Computed values

We ran r²SCAN on monoclinic Li5NpO6 (C2/m) and found that its theoretical lowest direct energy gap with spin–orbit effects is 1.01 eV.